Compound, System, Method, Remark, Result
the aqueous cleavage of the Si-O bond of SiF3-OSiH3 (a cluster model of SiO2) by H2SO4, "3 further explicit waters, etchant at 1 mol/L, its parts already together, associative path", ωB97M-V/SMD//B3LYP-D4, this method missed its lab check, "free energy of the pre-reaction complex with respect to the isolated reactants at 25 °C 31.0 kJ/mol; Gibbs free energy of the first intermediate (adduct) relative to the separated reactants at 25 °C 42.9 kJ/mol; ΔG(IM2) relative to isolated reactants (adduct, T = 25 °C) 61.4 kJ/mol; relative Gibbs energy of TS3 (Si-O scission, 25 °C, separated reactants = 0) 65.6 kJ/mol; free energy of the product complex with respect to the isolated reactants at 25 °C 55.0 kJ/mol"
Si–O bond cleavage in Si(OH)3-OSiF3 (a cluster model of SiO2) by OH⁻ in aqueous solution, "3 further explicit waters, etchant at 1 mol/L, associative path", r²SCAN-D4/SMD//B3LYP-D4, this method missed its lab check, free energy of the pre-reaction complex with respect to the isolated reactants at 25 °C -31.1 kJ/mol; G(TS1) − ΣG(isolated reactants) at 25 °C (Si–O bond formation and 2 H transfers) 19.8 kJ/mol; ΔG of the adduct intermediate with respect to the separate reactants at 25 °C -19.4 kJ/mol; Gibbs energy of the Si–O cleavage transition state (TS2) at 25 °C measured from the reactants at infinite separation -8.1 kJ/mol; free energy of the product complex with respect to the isolated reactants at 25 °C -49.2 kJ/mol
OH⁻-induced splitting of the Hf–N bond in the oxidized hafnium nitride surface model Hf(OH)3-NH2 under aqueous conditions, "3 further explicit waters, etchant at 1 mol/L, hydrolysis", ωB97M-V/C-PCM//B3LYP-D4, this method missed its lab check; includes the metal's uptake of water; the metal may hold too few waters, free energy of the pre-reaction complex with respect to the isolated reactants at 25 °C -197.0 kJ/mol; relative Gibbs free energy of the Hf–N cleavage TS at 25 °C (separated reactants = 0) -146.7 kJ/mol; free energy of the product complex with respect to the isolated reactants at 25 °C -182.4 kJ/mol
Si–Si bond oxidation in Si(SiH3)(OH)F-SiH3 (Si cluster model) by aqueous HO2⁻, "3 further explicit waters, etchant at 1 mol/L, multistep oxidation", LC-ωPBE-D3(BJ)/SMD//B3LYP-D4, this method missed its lab check, "free energy of the pre-reaction complex with respect to the isolated reactants at 25 °C -23.9 kJ/mol; G(TS1) − ΣG(isolated reactants) at 25 °C (Si–O bond formation and 2 H transfers) 20.2 kJ/mol; ΔG of the adduct intermediate with respect to the separate reactants at 25 °C -25.4 kJ/mol; ΔG(TS2) vs. separated reactants (Si–O forming, Si–Si and O–O breaking, 25 °C) 10.3 kJ/mol; free energy of the product complex with respect to the isolated reactants at 25 °C -554.0 kJ/mol"